Simulation summary

* β-antimony telluride: r2SCAN+rVV10 mean atoms-in-molecules (AIM) charge on Sb 0.42 e, mean atoms-in-molecules (AIM) charge on Te -0.28 e
* tetragonal ScTe4 (P4/mcc, No. 124): r2SCAN+rVV10 wavelength of the dip in R(λ) 660 nm, R at the reflectance dip 42 %
* cubic NiIrP (F-43m, No. 216): r2SCAN Fermi-level DOS including spin-orbit effects 0.52 per eV per atom, cohesion energy calculated with SO coupling 5.29 eV atom⁻¹
* monoclinic W2Ru3Ir3 (Pm, No. 6): r2SCAN W 5d electron count per atom (filled states) 4.8, W 5d-band center vs. EF (occupied states) -3.35 eV, Ru 4d electron count per atom (filled states) 7.2, Ru 4d-band center vs. EF (occupied states) -3.04 eV, Ir 5d electron count per atom (filled states) 7.8, Ir 5d-band center vs. EF (occupied states) -3.79 eV